Simulation summary

Q: What does r2SCAN+rVV10 give for the band of the C-C stretch of CH3 bonded to C (mixed with the O-C stretch of CH bonded to two C and O; the lower in wavenumber of 2 such; one mode per cell) at the reacting site after the step O-AlMe(OiPr)* + H2O → O-Al(OH)(OiPr)* + CH4 (earlier: AlMe2(OiPr) monomer binds at O-H and loses Me as CH4) on amorphous InGaZnO4 with 6.9 OH per nm² (1.2 nm² cell) (remark: such values missed their lab check in r2SCAN+rVV10; one small patch, and a learned potential made the glass; the product may have lower forms)?
A: The harmonic wavenumber is 841 cm-1 and the harmonic wavenumber with D in place of H is 730 cm-1.

Task: estimate the DFT-PBEsol result for the band of the rock of CH3 bonded to Si (the 3rd highest in wavenumber of 3 such; one mode per cell) at the reacting site after the step O-H* + SiMe3Cl → O-SiMe3* + HCl on hydroxylated (-111)-oriented monoclinic HfO2 surface with 2.3 × 10¹⁴ terminal and 2.3 × 10¹⁴ bridging OH per cm² (A_cell = 1.3 nm²) (remark: such values missed their lab check in r2SCAN+rVV10; the product may have lower forms).
Answer: harmonic wavenumber 643 cm-1

Task: estimate the rev-vdW-DF2 result for the band of the O-H stretch of weakly hydrogen-bonded OH bonded to Al (one mode per cell) at the reacting site after the step O-H* + HfCl4 → O-HfCl3* + HCl on AlN(10-10) with 1 ML OH atop surface Al and 1 ML H atop surface N (one per site) (A_cell = 0.9 nm²) (remark: the product may have lower forms).
Answer: harmonic wavenumber 3689 cm-1

Q: What does rev-vdW-DF2 give for the band of the symmetric N-H stretch of weakly hydrogen-bonded NH2 bonded to Si (2 modes per cell) at the reacting site after the step N-H* + HfI4 → N-HfI3* + HI on NH2/NH-terminated β-Si3N4(0001) (6.0 NH2 nm⁻², 6.0 NH nm⁻²) (A_cell = 1.5 nm²) (remark: such values missed their lab check in r2SCAN+rVV10; the product may have lower forms)?
A: The harmonic wavenumber (intensity-weighted mean) is 3338 cm-1.

Q: What does DFT-PBEsol give for the band of the Si-O stretch of OH bonded to Si (mixed with the bend of OH bonded to Si; motion of the slab's own bonds; 5 modes per cell) at the reacting site after the step O-H* + HfCl4 → O-HfCl3* + HCl on (111) face of silicon with one OH grafted onto each outermost silicon atom (A_cell = 1.2 nm²) (remark: an idealized termination; the product may have lower forms)?
A: The harmonic wavenumber (intensity-weighted mean) is 800 cm-1.

Task: estimate the RPBE at r2SCAN's lattice result for Al on Zr's site next to N on O's site in HfZrO4 (Pc) (polar orthorhombic phase, Hf and Zr in alternate (001) planes, charge +1, at a 3-fold site of O, C1 symmetry, local vibrational mode: the only one, mainly a stretch of O-N) (remark: its lab check passed, but had no case like this).
Answer: harmonic wavenumber 904 cm-1

Q: What does rev-vdW-DF2 give for the band of the symmetric Ir-O stretch of OH bonded to two Ir (one mode per cell) at the reacting site after the step RuCp2 → C10H9Ru* + H* (RuCp2 dissociates at a C-H bond of a ring) on Ir(111) + 1/4 ML O (fcc hollows, 2×2) (A_cell = 1.0 nm²) (remark: such values missed their lab check in r2SCAN+rVV10; the product may have lower forms)?
A: The harmonic wavenumber is 430 cm-1.

Task: estimate the DFT-PBEsol result for the band of the bend of OH bonded to Si (mixed with the Si-O stretch of OH bonded to Si; motion of the slab's own bonds; 2 modes per cell) at the reacting site before the step O-H* + Mo(NMe2)4 → O-Mo(NMe2)3* + HNMe2 on (101)-oriented alpha-cristobalite SiO2 with 4.9 Q3 Si-OH surface sites per nm² (A_cell = 1.6 nm²) (remark: such values missed their lab check in r2SCAN+rVV10).
Answer: harmonic wavenumber (intensity-weighted mean) 991 cm-1

Q: What does r2SCAN+rVV10 give for the band of the symmetric N-H stretch of NH2 bonded to two Rh (2 modes per cell) at the reacting site after the step N2H4 → NH2* + NH2* (N2H4 dissociates at its N-N bond) on bare Rh(111) (1.0 nm² cell) (remark: such values missed their lab check in r2SCAN+rVV10; the product may have lower forms)?
A: The harmonic wavenumber (intensity-weighted mean) is 3399 cm-1, the anharmonic wavenumber (Morse estimate) is 3231 cm-1 and the harmonic wavenumber with D in place of H is 2454 cm-1.

Task: estimate the DFT (r2SCAN) result for In-site Si adjacent to In-site Si in bixbyite In2O3 (Ia-3, No. 206) (charge +2, C1 symmetry, local vibrational mode: the 8th highest of 8 found about its light atoms, mainly a stretch of O-Si) (remark: its lab check passed, but had no case like this; further local modes may be missing).
Answer: harmonic wavenumber 697 cm-1 and harmonic wavenumber (³⁰Si in place of ²⁸Si at both of the defect's Si) 693 cm-1

Q: What does DFT (r2SCAN) give for Y-site Si adjacent to H in an interstitial position in cubic Y2O3 (Ia-3, No. 206) (charge +2, C1 symmetry, local vibrational mode: the 3rd highest of 7, a bend or wag of H across its bond to O)?
A: The harmonic wavenumber is 909 cm-1, the harmonic wavenumber (D in place of the defect's H) is 668 cm-1 and the harmonic wavenumber (¹⁸O in place of ¹⁶O at an O 0.99 Å from the defect's H) is 907 cm-1.

Task: estimate the r2SCAN+rVV10 result for the band of the rock of CH3 bonded to O (2 modes per cell) at the reacting site after the step MeOH → OMe* + H* (MeOH dissociates at a bond to H) on Ru(0001), with a quarter layer of O in hcp hollows (2×2) (1.0 nm² cell) (remark: such values missed their lab check in r2SCAN+rVV10; the product may have lower forms).
Answer: harmonic wavenumber (intensity-weighted mean) 1150 cm-1 and harmonic wavenumber with D in place of H 897 cm-1

Q: What does PBEsol at r2SCAN's lattice give for As-site O in AlAs (charge -1, Cs symmetry, local vibrational mode: the highest of 8)?
A: The harmonic wavenumber (64-site cell, one k-point) is 580 cm-1.

Task: estimate the rev-vdW-DF2 result for the band of the torsion of CH3 bonded to C (one mode per cell) at the reacting site after the step Ru(dmbd)(CO)3 → Ru(dmbd)(CO)2* + CO* (dmbd = 2,3-dimethylbutadiene) on bare Mo(110) (1.1 nm² cell) (remark: such values missed their lab check in r2SCAN+rVV10; the product may have lower forms).
Answer: harmonic wavenumber 316 cm-1

Task: estimate the DFT-PBEsol result for the band of the In-N stretch of N bonded to two C and In (mixed with the skeletal bend at N bonded to two C and In; one mode per cell) at the reacting site after the step SiMe3(NMe2) → SiMe3* + NMe2* on bare InP(110) (1.5 nm² cell) (remark: the product may have lower forms).
Answer: harmonic wavenumber 480 cm-1

Q: What does HSE06 at r2SCAN's lattice give for O-site C adjacent to Zr-site Ga in monoclinic ZrO2 (charge +1, at a 3-fold site of O, C1 symmetry, local vibrational mode: the highest of 2) (remark: its lab check passed, but had no case like this; the structure may be metastable in r2SCAN)?
A: The harmonic wavenumber is 1048 cm-1.